First-principles data

Q: What does r2SCAN+D3(BJ) give for a (0 1 0) slab of Cd3ZnS3Se in Cm (d_slab = 6.1 Å)?
A: The calculated band gap is 2.45 eV.

Q: What does DFT-HSE06 give for a (1 0 0) slab of Li2MgTiO4 in I-4m2 (d_slab = 10.1 Å)?
A: The calculated band gap is 3.63 eV.

Q: What does r2SCAN+SOC give for the (001) surface of Ta2W in I4/mmm (14.6 Å film)?
A: The calculated band gap is 0.00 eV.

Task: estimate the HISS result for the (110) surface of ZnInSn in F-43m (18.6 Å film).
Answer: calculated band gap 0.00 eV

Task: estimate the DFT-HSE06 result for a (1 1 0) slab of Pt5Pd3 in P4/mmm (d_slab = 7.8 Å).
Answer: calculated band gap 0.00 eV

Task: estimate the DFT-HSE06 result for a (0 0 1) slab of Sr4Ag in I4/m (d_slab = 4.0 Å) (remark: doubtful).
Answer: calculated band gap 0.32 eV

Q: What does DFT-HSE06 give for a (11-20) slab of zeta-Ti4N3 (d_slab = 5.9 Å)?
A: The calculated band gap is 0.00 eV.

Task: estimate the DFT-r2SCAN result for a slab model of the (100) surface of SrCuZnGe2 (~9 Å thick, indexed on the ordered crystal's axes, outermost Zn replaced by Cd).
Answer: calculated band gap 0.00 eV